We ran SOGGA11 on HgPb2I2Cl2 in Cm (remark: doubtful: it includes the strain energy of another functional's geometry) and found that its energy of mixing from HgPb2Cl4 and HgPb2I4 in the C2/m structure is 47.59 meV/atom.